First-principles data

Calculations on TaTiB₄ (space group Pmmm) (1 + 1 superlattice) with HSE06 (remark: doubtful: it includes the strain energy of another functional's geometry) yield a heat of formation of -0.97 eV/atom.
Calculations on MgCdHgTe₃ (space group Cm) with LDA yield a heat of formation of -0.44 eV/atom.
Calculations on ScCuZn2 (space group Fm-3m) with r²SCAN yield a heat of formation of -0.28 eV/atom.
Calculations on Co2NiAl2 (space group R3m) with r2SCAN+rVV10 (remark: doubtful: it includes the strain energy of another functional's geometry) yield a heat of formation of -0.33 eV/atom.
With SevenNet-l3i5 (machine-learned potential), we obtain for RbCs₂As (space group Fm3̄m) a heat of formation of -0.18 eV/atom.
With PBEsol, we obtain for Sc₄Al₃InO₁₂ (space group P1̄) a heat of formation of -3.12 eV/atom.
Calculations on TaNb₂MoP₄ (space group Pmm2) with OFR2 yield a heat of formation of -0.93 eV/atom.
Calculations on MgCd₂Zn₂Te₅ (space group R3m) with SCAN (remark: doubtful: it includes the strain energy of another functional's geometry) yield a heat of formation of -0.56 eV/atom.
With PBEsol, we obtain for Ba2AuAs (space group R-3m) a heat of formation of -0.86 eV/atom.
Calculations on Mg₂ScIn (space group P4/mmm) with rVV10 yield a heat of formation of -0.23 eV/atom.
With AM05, we obtain for MnFeAgAl₃ (space group I4/mmm) (remark: doubtful: it includes the strain energy of another functional's geometry) a heat of formation of -0.23 eV/atom.
Calculations on Ba₂Y₂LiAg₃ (space group I4mm) with SCAN+rVV10 (remark: doubtful: the cell isn't fully relaxed) yield a heat of formation of -0.22 eV/atom.
Calculations on Ga₆BAs₇ (space group R3m) with HSE06 yield a heat of formation of -0.31 eV/atom.
Calculations on Mg₂V₂IBr₇ (space group Cm) with PET-OMat-S+D3(BJ) (machine-learned potential) (remark: not the ground state) yield a heat of formation of -1.36 eV/atom.
With PET-OMat-S (machine-learned potential), we obtain for TiTaAl2 (space group P2/m) a heat of formation of -0.14 eV/atom.
Calculations on Ca₂PI (space group R3m) with r²SCAN yield a heat of formation of -1.64 eV/atom.